## NpZr2F11 in Ibam
r2SCAN+U results
average volume per atom: 15.6 A^3/atom

## MnMoNb4 in P4/mmm, No. 123
r2SCAN results
Nb 4d projected DOS at the Fermi level (states/eV per Nb atom): 0.51
Mo 4d projected DOS at the Fermi level (states/eV per Mo atom): 0.42
Mn 3d projected DOS at the Fermi level (states/eV per Mn atom): 0.47

## CrMnSb2O8 in Cmmm, No. 65
r2SCAN+U results
magnetic moment: 0.00 μB per atom

## TlKGeSeS2 in P-1, No. 2
r2SCAN+rVV10 results
hole band mass in a direction inclined at 11° to [100]: 0.58 m_0
mh* (25° from b): 1.8 m_0
mh* (18° from c*): 3.3 m_0